{"compound": "Si-Ge bond oxidation of the SiGe model cluster SiH(GeH3)(OH)-GeH3 by aqueous peroxyacetic acid/HF", "system": "3 extra explicit H2O, preassociated etchant at 1 mol/L, multistep oxidation", "method": "ωB97M-V/SMD//B3LYP-D4", "remark": "this method missed its lab check; ωB97M-V's barriers for Ge and SiGe are far above those from measured etch rates", "gas-phase electronic contribution to ΔG‡ at 25 °C [kJ/mol]": 7.0, "continuum solvation contribution to ΔG‡ at 25 °C [kJ/mol]": 17.8, "zero-point correction to the Gibbs free energy barrier at 25 °C [kJ/mol]": -0.4, "ΔH_therm contribution to ΔG‡(25 °C) [kJ/mol]": -1.6, "−TΔS contribution to ΔG‡ at 25 °C [kJ/mol]": 58.6}
{"compound": "a free-standing (100) film of 6 cation layers cut from β (C2/m) Ga2O3", "system": "indexed on a 12.2 × 3.0 × 5.8 Å cell, 2×1 cell, bare, doped with 2 Zn for Ga and 1 O vacancy per 35 Å² cell, dopants in the outermost cation layer", "method": "r²SCAN on r²SCAN+rVV10 geometries", "remark": "not checked against measurements", "solution energy (taking up wurtzite ZnO and giving off β-Ga2O3) [eV per Zn]": 0.433, "doping-induced change in the vacuum level difference (dopant-side surface minus opposite surface) [eV]": -0.26}
{"compound": "AlCl3(ads) → AlCl2(ads) + Cl(ads) on iPr-amd-precovered (1.2 nm⁻²) Al/Ni-terminated NiAl(110)", "system": "1.64 nm² cell, iPr-amd: N,N'-diisopropylacetamidinate", "method": "harmonic transition-state theory on RPBE//rev-vdW-DF2", "remark": "the barrier may be too high, as the path starts above the reactants' lowest state; may be too fast, as any rise to the separated fragments isn't counted; the reactant is unbound in this method, so this means little", "log10 kf(200 °C) in s⁻¹": 10.9, "log10 kf(300 °C) in s⁻¹": 11.2, "log10 kf(400 °C) in s⁻¹": 11.5}
{"compound": "amorphous In-Zn oxide (In:Zn = 1:1)", "system": "Zn atom (bonded to 6 O; 3.74 Å from the defect) at an O vacancy with one H 2.3 Å away (charge -1; as H on metal; the missing O was bonded to 1 In and 3 Zn; the metals nearest to the vacant site are In at 1.9 Å, Zn at 2.0 Å, Zn at 2.2 Å, Zn at 2.2 Å and In at 3.0 Å)", "method": "LAK on r²SCAN geometries", "remark": "such values missed their lab check; a learned potential made the glass; it may ionize in a larger cell; metals trap two of the electrons, and in HSE06 such forms are almost never as stable as charge +1", "⁶⁷Zn quadrupolar coupling constant C_Q [MHz]": 11.0}
{"compound": "product complex of the gas-phase silylation Sc(Me-amd)Cp2 + SiH4 → Sc(SiH3)Cp2 + HMe-amd", "system": "singlet; HMe-amd: N,N'-dimethylacetamidine, Me-amd: N,N'-dimethylacetamidinate", "method": "ωB97X-D3(BJ)", "d(Sc–N) for the bond broken by the reaction [Å]": 2.30, "Mayer bond index of the Sc-N bond that the reaction cleaves": 0.41, "d(H–Si) for the bond broken by the reaction [Å]": 2.37, "Mayer bond index of the H-Si bond that the reaction cleaves": 0.10, "d(Sc–Si) for the bond formed by the reaction [Å]": 2.73, "MBO of the Sc–Si bond that forms in the reaction": 0.78}
{"compound": "thermal ALD of W on W(110) from W(CH3)6, then O2", "system": "doses: 10 Pa for 2 s then 100 Pa for 10 s, with 5 s purges", "method": "a mean-field microkinetic model on optB88-vdW//rev-vdW-DF2 (worse than guessing on published processes)", "remark": "this model missed its lab check; the growth of metal is probably false, as such processes give oxides; the model has no sink for the precursor's carbon, so any that stays limits growth; saturation is unsure, as dense layers rebuild the surface", "T_min of the ALD window (scan range 50–400 °C) [°C]": 250}
{"compound": "gas-phase ligand exchange between MoOCl3 and Zn(C2H5)2 to form MoO(C2H5)Cl2 and Zn(C2H5)Cl", "method": "CCSD(T)//ωB97X-D3(BJ)", "remark": "not checked against measurements", "298 K reaction enthalpy [kJ/mol]": -87.1}
{"compound": "gas-phase dissociation LaCl3(py)⁺ → LaCl2(py)⁺ (rearranged) + Cl", "system": "py: pyridine", "method": "ωB97M-V//ωB97X-D3(BJ)", "remark": "not checked against measurements", "dissociation energy D_0 [eV]": 1.04}